Computed values

Q: What does optB88-vdW//rev-vdW-DF2 give for MoOCl4(ads) on Mo3Si(110) with Si termination (remark: the same calculation in rev-vdW-DF2 missed its lab check)?
A: The adsorption energy (negative values indicate binding) is -3.50 eV and the formation energy (reference phases: Mo(s), HCl(g), H2O(g), H2(g)) is -4.65 eV.

Task: estimate the DFT-r2SCAN result for an O atom (neighbours Ga at 1.82 Å (which has 4 O), Zn at 1.92 Å (4 O), Zn at 1.99 Å (4 O); 2.47 Å from the defect) at interstitial H (charge -1; as H on metal; nearest metals Zn at 1.7 Å, In at 2.0 Å, Ga at 2.4 Å, Zn at 3.0 Å and Ga at 3.1 Å) in amorphous InGaZnO4 (cooled at 3 K/ps) (remark: such values missed their lab check; a learned potential made the glass; usually not the lowest form at this charge).
Answer: C_Q(¹⁷O) 4.72 MHz and asymmetry parameter η of the electric field gradient tensor 0.37

Q: What does optB88-vdW on rev-vdW-DF2 geometries give for an ordered monolayer of the alkene C6H12 (Si-H* + R-CH=CH2 → Si-CH2CH2R*, R = butyl) on Si(111) with every atop Si site capped by one H atom (5.21 × 10¹⁴ molecules/cm², 2 per cell) (remark: this kind of calculation missed its lab check; such changes were mostly too negative)?
A: The coating-induced work function change Δφ from the vacuum level shift under flat-band conditions is -0.89 eV.

Task: estimate the optB88-vdW//r²SCAN+rVV10 result for the reaction Hf(NMe2)4 → HfC8H24N4(H)* (in which the surface's O-H bond parts, with what it took from the surface in brackets; Hf(NMe2)4 = tetrakis(dimethylamido)hafnium) at a full inhibitor layer of benzenethiol (bound by PhSH + OH* → C6H5S* + H2O; 4.2 per nm²), less one molecule per cell, on amorphous HfO2 with 6.7 OH per nm² (1.19 nm² cell) (remark: not checked against measurements; one patch of a glass that a learned potential made).
Answer: reaction energy to the adsorbed products, relative to the separated reactants -1.90 eV

Q: What does transition-state theory on optB88-vdW//r²SCAN+rVV10 give for the reaction O-H* + B2H6 → O-B2H5* + H2 on a-Al2O3 with a surface OH coverage of 7.2 per nm² (cell footprint 1.11 nm², gas pressure set to 10 Pa) (remark: not checked against measurements; one patch of a glass that a learned potential made; other bonds change too; the slab has a lower form)?
A: The Ea for desorption of the gaseous product (Arrhenius, 250 °C) is 0.03 eV and the log10 of the desorption rate constant of the gaseous product in s⁻¹ at 250 °C is 12.8.

Task: estimate the r²SCAN+rVV10 result for the band of the O-H stretch of OH bonded to Hf and Si (one mode per cell) at the reacting site before the step Hf-O-H* + SiH3(NiPr2) → Hf-O-SiH3* + HNiPr2 (earlier: HfCl4 binds at O-H and loses Cl as HCl, then H2O replaces the grafted group's Cl with OH, releasing HCl (three times)) on α-cristobalite SiO2(101) surface with 4.9 single silanol groups per nm² (1.6 nm² surface cell) (remark: not checked against measurements).
Answer: surface-normal component of the infrared intensity per cell 15 km/mol

Task: estimate the PBE0-D3(BJ)//ωB97X-D3(BJ) result for the gas-phase dissociative ionization e⁻ + TaCl4(StBu) → TaCl3(StBu) + Cl⁺ + 2 e⁻ (remark: not checked against measurements).
Answer: thermochemical threshold at 0 K 16.45 eV

Q: What does r²SCAN (VASP) give for Si on As's site at the intrinsic stacking fault on (111) in InAs (F-43m) (charge -1) (remark: not checked against measurements; uncertain by about 0.005 eV from the potential step across the fault)?
A: The dopant segregation energy at the site closest to the fault plane, taken from the side of the polar fault with the lower dopant energy, negative values meaning segregation is favored is 0.031 eV and the minimum segregation energy over sites near the planar fault, for the side of the polar fault on which the defect has the lower energy, negative if bound to the fault is 0.008 eV.

Task: estimate the CCSD(T)//ωB97X-D3(BJ) result for gaseous WI3 (name: tungsten triiodide) (remark: not checked against measurements).
Answer: vertical ionization potential 7.55 eV and adiabatic electron affinity (AEA) 2.37 eV

Task: estimate the scalar-relativistic LDA result for an isolated pair of neutral F and Mg atoms (lowest electronic state found, head-on collision, by centre-of-mass energy) (remark: not checked against measurements).
Answer: minimum approach distance at an energy of 1 eV 1.264 Å, minimum approach distance at an energy of 3 eV 1.222 Å, minimum approach distance at an energy of 10 eV 1.121 Å, minimum approach distance at an energy of 30 eV 0.968 Å, minimum approach distance at an energy of 100 eV 0.710 Å and minimum approach distance at an energy of 300 eV 0.4897 Å

Task: estimate the PBEsol with a finer k-mesh on r²SCAN+rVV10 geometries result for the W(110)/w-AlN(0001)/W(110) capacitor in short circuit (8 cation planes thick, bcc W strained to fit the film, abrupt single-domain model, polarized from bottom to top, with one N moved from the film's outermost layer into the electrode at the bottom interface, one per 42 Å², neutral cell) (remark: not checked against measurements).
Answer: net energy of relocating that N atom into the electrode 2.95 eV

Task: estimate the ωB97M-V//ωB97X-D3(BJ) result for the gas-phase electron-impact dissociative ionization TaCl2I + e⁻ → Cl⁺ + TaClI + 2e⁻ (remark: not checked against measurements; a ground state's spin is unsure).
Answer: thermochemical threshold at 0 K 17.85 eV

Task: estimate the r²SCAN ΔSCF on r²SCAN+rVV10 geometries result for a Hf atom (in Cl3Hf; bonded to 3 Cl, and to Si of the surface) of the adsorbed product of the step Si-H* + HfCl4 → Si-HfCl3* + HCl on 4H-SiC(0001), with one H on each top Si atom (coverage 1.02 per nm²) (remark: its lab check passed, but had no case like this; its calibration, in a metal, may not carry over; the product may have lower forms; less sure for a transition metal in a compound).
Answer: Hf 4f7/2 core ionization energy (relative to the vacuum level of the surface with no adsorbate, calibrated using one experimental peak) 22.28 eV

Q: What does ωB97M-V//ωB97X-D3(BJ) give for Cl⁺ elimination from WF2Cl3⁺ in vacuum to yield WF2Cl2 (remark: not checked against measurements)?
A: The ΔE of dissociation at 0 K is 7.45 eV.

Task: estimate the PBEsol ΔSCF on r²SCAN geometries result for a complex of a vacancy on the O sublattice and H at an interstitial site in cubic indium sesquioxide (charge +1, atom: In with 5 O at 2.10 to 2.18 Å, 2.4 Å from the defect) (remark: such values missed their lab check, which had only other elements; the H fills the vacancy).
Answer: In 3d XPS chemical shift vs. the equivalent site in the defect-free crystal 0.59 eV and In 3d XPS chemical shift vs. the mean of all indium sites in the defect-free crystal 0.60 eV

Q: What does r²SCAN+rVV10//rev-vdW-DF2 give for SiCl2I2_ad → SiClI2_ad + Cl_ad on RhSi(011) (MnP-type, Si-terminated, axes b < a < c) (remark: the same calculation in rev-vdW-DF2 missed its lab check; a reactant or product has no intact minimum; further bonds break past the saddle)?
A: The transition-state energy relative to the adsorbed reactant is 0.39 eV and the transition-state energy relative to the gas-phase reactant is -0.50 eV.

Q: What does ωB97M-V//ωB97X-D3(BJ) give for gaseous MoCl(NCMe) (name: (acetonitrile)chloromolybdenum) (remark: spin-contaminated)?
A: The C(2p) character of the attached electron's orbital at the anion's equilibrium geometry is 40 %, the N(2p) character of the attached electron's orbital at the anion's equilibrium geometry is 21 %, the C(2s) character of the attached electron's orbital at the anion's equilibrium geometry is 13 %, the Mo(4d) character of the attached electron's orbital at the anion's equilibrium geometry is 9 %, the H(1s) character of the attached electron's orbital at the anion's equilibrium geometry is 5 % and the excess-electron MO fraction outside the free atoms' occupied AO shells (optimized anion) is 8 %.

Q: What does rev-vdW-DF2 give for the elementary step CH3CHCH3* + * → CH3CCH3* + H* on NiSi2(111) with Si termination (remark: not checked against measurements)?
A: The ΔrE for separately adsorbed species is 1.10 eV.

Task: estimate the PBEsol ΔSCF on r²SCAN+rVV10 geometries result for a C atom (in C11H13Hf; bonded to H, 2 C and Hf, and to Ru of the surface; one of 2 alike) of reacted HfCp2Me2 (split into C11H13Hf (on Ru) and CH3 (on Ru)) on clean Ru(0001) (θ = 0.99 nm⁻²) (remark: its lab check passed, but had no case like this; other products may be lower).
Answer: C 1s core-level binding energy (CLBE, Fermi-level reference, aligned to one measured peak) 284.65 eV

Q: What does CCSD(T)//ωB97X-D3(BJ) give for the gas-phase dissociative ionization e⁻ + Te(CF3)Cl → TeCl + CF3⁺ + 2 e⁻ (remark: not checked against measurements)?
A: The thermochemical threshold at 0 K is 11.11 eV.

Q: What does ωB97M-V/SMD//B3LYP-D4 give for the aqueous reaction of water with the SiO2 model cluster Si(OSiH3)(OH)2-OSiH3 that breaks the Si–O bond (3 additional explicit water molecules, pure water, associative mechanism) (remark: this method missed its lab check; the change with temperature is unreliable)?
A: The largest free energy barrier at 80 °C measured from the reactants or any preceding minimum is 101.6 kJ/mol, the log10(k_Eyring/s⁻¹) per bond at 80 °C in pure water is -2.2, the largest free energy barrier at 160 °C measured from the reactants or any preceding minimum is 118.0 kJ/mol and the log10(k_Eyring/s⁻¹) per bond at 160 °C in pure water is -1.3.

Task: estimate the r²SCAN+rVV10 result for a C atom (bonded to 2 O and C) of intact adsorbed tBuCOOH on Mo(110) surface with a 1/2 ML (2×1) oxygen overlayer in threefold sites (θ = 0.89 nm⁻²).
Answer: shortest C-O bond distance 1.27 Å, maximum C–O bond length 1.29 Å, bonded C–C distance 1.51 Å and height above the topmost non-hydrogen atom of the adsorbate-free surface 2.0 Å

Q: What does DFT-r2SCAN give for an O vacancy near the interface of a-Al2O3 on In2O3(001) in the bixbyite (Ia-3) structure (0.0 Å into the amorphous Al2O3 from interface 2, total charge +1, reaction: H in the O vacancy → the vacancy + H on a nearby anion) (remark: one path at one site in one model; the products have a lower arrangement; only H's modes are counted; not checked against measurements)?
A: The zero-point vibrational energy (ZPVE) correction to the forward barrier height, with H is -0.026 eV, the ZPE correction to Ea,fwd with D in place of H is -0.018 eV, the zero-point energy correction to the reverse barrier for hydrogen is -0.183 eV, the ZPE correction to the reverse activation energy (D) is -0.129 eV, the ZPE(final state) − ZPE(initial state), H isotope is 0.157 eV and the ZPE correction to the reaction energy (D) is 0.111 eV.

Task: estimate the rev-vdW-DF2 result for a single B-for-Zr substitution 4.3 Å under the terminating Si plane of ZrSi2(021) (axes c < a < b, B relaxes off the site) (remark: this method missed its lab check on pure metals; metastable, as a structure with a displaced host atom lies lower; reference state: a host atom moved far off its site; reference state: metastable, as the impurity lies lower away from the site).
Answer: segregation energy E_seg with respect to the same type of site at a depth of 4.6 Å (negative if this site is favoured) -0.44 eV